Computed values

gas-phase ion-pair formation e⁻ + MoCpMe(CO)3 → MoMe(CO)3⁺ + Cp⁻ + e⁻
functional: r2SCAN-D4//ωB97X-D3(BJ)
remark: not checked against measurements
thermochemical threshold energy at 0 K: 9.62 eV